Calculated properties

orthorhombic AlBP2 (Pmn21, #31) by M11 -> calculated minimum direct band gap 5.582 eV
trigonal RbScMnCl6 (P312, #149) by HSE -> mean atomic volume 30.8 A^3/atom
rhombohedral Sc4Ir2Cu (R-3m, #166) by r2SCAN+SOC -> mean atomic volume 18.6 A^3/atom
tetragonal MgInAlSe4 (I-4, #82), +1% biaxial strain parallel to (110) by AM05 -> calculated minimum direct band gap 1.809 eV